We ran transition-state theory on ωB97M-V//r2SCAN+rVV10 on Hf(NO3)4 adsorbed on a full inhibitor layer of acetic acid (bound by AcOH + OH* → C2H3O2* + H2O; 6.7 per nm²) on amorphous HfO2 with 6.7 OH per nm² (1.19 nm² cell) (remark: not checked against measurements; one patch of a glass that a learned potential made; with estimated vibrations) and found that its Arrhenius activation energy of molecular desorption (250 °C) is 1.71 eV, its log10 of the rate constant of molecular desorption in s⁻¹ (150 °C) is -0.5, its log10 of the rate constant of molecular desorption in s⁻¹ (250 °C) is 3.4 and its log10 of the rate constant of molecular desorption in s⁻¹ (350 °C) is 6.0.

We ran r2SCAN+rVV10 on HfCl4 adsorbed on a full inhibitor layer of dichlorodimethylsilane (bound by SiMe2Cl2 → SiC2H5Cl2* + ½ H2; 2.5 per nm²) on bare Ru(0001) surface (1.57 nm² surface unit cell) (remark: a state may have taken a lower form of the layer; the inhibitors move aside, over an unknown barrier) and found that its shortest distance from the molecule's Hf to an inhibitor's Cl is 2.65 Å, its height of the precursor's Hf above the undisturbed layer's top heavy atom is 1.2 Å and its net Bader charge of the adsorbed molecule is -0.10 e.

When the reaction Ru(EtCp)(NC4H4) → Ru(EtCp)* + NC4H4* (Ru(EtCp)(NC4H4) = (ethylcyclopentadienyl)(pyrrolyl)ruthenium) at a full inhibitor layer of acetylacetone (enol) (bound by Hacac → C5H7O2* + ½ H2; 3.4 per nm²) on clean (100)-oriented TiN surface (surface cell area 1.78 nm², p = 10 Pa) is calculated with transition-state theory on r2SCAN+rVV10 (remark: not checked against measurements; a surface atom is drawn up, over an unknown barrier; from a constrained structure, not a true saddle; its electronic state is in doubt; the final products' energy is unknown; with estimated vibrations), the log10 of the net rate per site in s⁻¹, ignoring competing reactions (150 °C) is -72.9, the log10 of the net rate per site in s⁻¹, ignoring competing reactions (250 °C) is -59.2 and the log10 of the net rate per site in s⁻¹, ignoring competing reactions (350 °C) is -49.9.

When the reaction C10H23OSi* + H* → C10H24OSi at a full inhibitor layer of (dimethylamino)dimethyl(octyl)silane (bound by SiMe2(nOct)(NMe2) + H* → SiC10H23* + C2H7N; 2.8 per nm²) on amorphous SiO<sub>2</sub> surface with an OH density of 4.1 nm⁻² (1.45 nm² surface unit cell) is calculated with transition-state theory on ωB97M-V//r2SCAN+rVV10 (remark: r2SCAN+rVV10 missed its lab check on layers' densities and losses; a higher saddle may lie on the way; an unconfirmed saddle; one patch of a glass that a learned potential made; the loss may only thin the layer; the slab has a lower form; with estimated vibrations), the log10 of the net rate per site in s⁻¹, ignoring competing reactions (150 °C) is -15.1, the log10 of the net rate per site in s⁻¹, ignoring competing reactions (250 °C) is -8.3, the log10 of the net rate per site in s⁻¹, ignoring competing reactions (350 °C) is -3.7 and the log10 of the net rate per site in s⁻¹, ignoring competing reactions (450 °C) is -0.4.

When the reaction Ru(tmm)(CO)3 → C7H5O3Ru* + H* (by C-H scission; Ru(tmm)(CO)3 = tricarbonyl(trimethylenemethane)ruthenium) at a full inhibitor layer of butanethiol (bound by BuSH → C4H9S* + ½ H2; 6.1 per nm²) on bare W(110) surface (1.48 nm² surface unit cell) is calculated with rev-vdW-DF2//r2SCAN+rVV10 (remark: not checked against measurements; a structure isn't fully relaxed; from a constrained structure, not a true saddle), the transition-state energy (relative to the separated reactants) is 4.70 eV, the activation barrier (from the adsorbed state) is 4.96 eV and the shift of the transition-state energy by the inhibitor (inhibited less uninhibited surface, each at its best site) is 9.70 eV.

We ran transition-state theory on rev-vdW-DF2//r2SCAN+rVV10 on bis(2,4-dimethylpentadienyl)ruthenium adsorbed on a full inhibitor layer of aniline (bound by aniline → C6H6N* + ½ H2; 5.4 per nm²), less one molecule per cell, on bare Cu(111) (1.48 nm² cell, gas at 10 Pa) (remark: not checked against measurements; with estimated vibrations) and found that its log10 of the equilibrium fractional coverage by the intact molecule, ignoring reactions (250 °C) is -10.9.